DFT results

1. cristobalite-type BPO4, substitutional silicon impurity at the boron site (Si_{B}), 1/5 substitution: PET-OMat-S (machine-learned potential) substitution energy 1.28 eV